First-principles data

| Formula | System | Functional | Remark | Result |
|---|---|---|---|---|
| free-standing HfO2 slab (parent phase: tetragonal P42/nmc, orientation: (001), cation layers: 6) | Miller indices refer to a 3.6 × 3.6 × 5.2 Å cell, 2×1 supercell, clean surfaces | r2SCAN+rVV10 | not checked against measurements; it may have no barrier to the lower form; only metastable | spacing between cation layers 1 and 2 (counted from the surface, mean of both faces) 2.661 Å; spacing between cation layers 2 and 3 (counted from the surface, mean of both faces) 2.599 Å; spacing between cation layers 3 and 4 (counted from the surface, mean of both faces) 2.597 Å |
| reaction Cu(CH3N(CH3)CH2C(CH3)O)(dmap)* → Cu(dmap)* + CH3N(CH3)CH2C(CH3)O* on Al-terminated θ-CuAl2(001) | dmap: 1-dimethylamino-2-propoxide | harmonic transition-state theory on optB88-vdW//rev-vdW-DF2 | the same calculation in rev-vdW-DF2 missed its lab check on barriers; a bond is so stretched that an adsorbate may be little more than its pieces; an earlier saddle may be higher | log10 of the forward rate constant in s⁻¹ (200 °C) 7.1; log10 of the forward rate constant in s⁻¹ (300 °C) 8.1; log10 of the forward rate constant in s⁻¹ (400 °C) 8.7 |